DFT results

Q: What does PBEsol give for triclinic Hf8AlGa3S2 in P1?
A: The electronic DOS in a window of about ±0.4 eV centered on the Fermi energy is 0.597 states/eV per atom and the E_mix (ref. Hf4Ga2S and Hf4Al2S, both C2/m) is 3.368 meV per atom.

Task: estimate the HSE06 result for the (010) surface of RuIrCo4 in Amm2 (7.8 Å film) (remark: doubtful: the cells may be in different spin or electronic states, so their differences needn't come from the stated change).
Answer: total magnetic moment per atom 1.5 Bohr magnetons per atom

Q: What does WC give for Hf substituting for Cu in Cu3Sn in P63/mmc (1 in 18)?
A: The electronic DOS in a window of about ±0.4 eV centered on the Fermi energy is 0.297 states/eV per atom.

Q: What does r2SCAN give for a Bi-on-Sn substitution (Bi_Sn) in cubic La6Sn2NO in Fm-3m (1-in-8 replacement)?
A: The energy of substitution is 0.1 eV.

Q: What does HSE06 give for TiIr in Cmcm?
A: The electronic DOS in a window of about ±0.4 eV centered on the Fermi energy is 0.441 states/eV per atom.

Task: estimate the MS1 result for a N-on-O substitution (N_O) (site 4 of 4) in orthorhombic Mg3Zn4O7 in Imm2 (1-in-14 replacement).
Answer: calculated energy of the lowest unoccupied state relative to the highest occupied state 0.680 eV

Q: What does r2SCAN give for the (001) surface of TiGaAl in I41/amd (18.0 Å film)?
A: The average distance from each atom to its closest neighbor is 2.693 Å, the z_max − z_min of the slab's atomic positions is 16.36 Å and the minimum distance between any two atoms is 2.658 Å.

Q: What does r2SCAN+rVV10 give for cubic TiCoNiZn (1 1 0) in F-43m (thickness t = 10.2 Å)?
A: The workfunction is 4.6 eV.

Task: estimate the r2SCAN result for triclinic Mg2Ag4Ga2OF13 in P1 (short dopant–dopant distance) (remark: doubtful: the reference from which the result counts may be unsound).
Answer: pair interaction energy (negative = attractive) 0.310 eV

Task: estimate the PBEsol result for a neutral P-on-As antisite (P_As) in trigonal In4P3As in P3m1 (32-atom supercell, referenced to the pure elements).
Answer: E_form -0.1 eV

Q: What does r2SCAN+SOC give for monoclinic Mo3WTe8 in Pm?
A: The electronic DOS in a window of about ±0.4 eV centered on the Fermi energy is 0.276 states/eV per atom.

Q: What does optPBE-vdW give for rhombohedral Ti2Pt3Zn2 (0001) in R-3m (thickness t = 19.9 Å)?
A: The calculated energy band gap is 0.0 eV.

Task: estimate the PET-OMat-S (machine-learned potential) result for hexagonal VRu3 in P63/mmc.
Answer: ΔE_f -0.1 eV per atom

Q: What does r2SCAN give for rhombohedral Fe8Al3 (10-11) in R-3m (thickness t = 6.9 Å) (remark: doubtful: it includes the strain energy of another functional's geometry)?
A: The E_surf is 2.3 J/m^2.

Task: estimate the LDA result for hexagonal Sc4SnBiN2 (11-20) in P-6m2 (thickness t = 5.0 Å) (remark: doubtful: it includes the strain energy of another functional's geometry).
Answer: E_surf 1.6 J/m^2

Task: estimate the r2SCAN result for monoclinic K2HgTe2 in C2/m.
Answer: atomic volume 44 A^3/atom

Q: What does rMS-RPBEl give for a neutral vacant N site (Va_N) (site 2 of 5) in monoclinic Ga2B3N5 in Cm (calculated in a cell of 30 atoms)?
A: The total spin moment m_s of the cell is 0.999 μ_B and the maximum spin magnetic moment on a single atom is 0.154 μ_B.

Task: estimate the PET-MAD-S 1.6 (machine-learned potential) result for the (110) surface of WIr2Al in P4/mmm (8.0 Å film).
Answer: E_surf 3.0 J/m^2

Q: What does HSE06 give for Mg substituting for Ca in CaRu2P2 in I4/mmm (1 in 5)?
A: The energy of substitution is 1.4 eV.

Q: What does HSE06 give for tetragonal MnFe2Ni2 in P4/mmm?
A: The total magnetic moment per atom is 2.3 Bohr magnetons per atom.

Task: estimate the r2SCAN+SOC result for monoclinic Au2Ag3 in C2/m.
Answer: calculated energy band gap 0.0 eV

Q: What does LDA give for monoclinic SrCaAg (1 1 0) in C2/m (thickness t = 8.1 Å) (remark: doubtful: it includes the strain energy of another functional's geometry)?
A: The E_surf is 0.9 J/m^2.

Task: estimate the r2SCAN result for SnS2 in Fd-3m.
Answer: ΔE_f -0.5 eV per atom
Experiment gives SnS2 (P-3m1) a formation enthalpy of -153.5 kJ/mol (298 K).

Q: What does HSE06 give for Ru substituting for Al in Sr2AlNbO6 in Fm-3m (1 in 4) (remark: doubtful)?
A: The calculated widest gap in the density of states around E_F is 1.220 eV.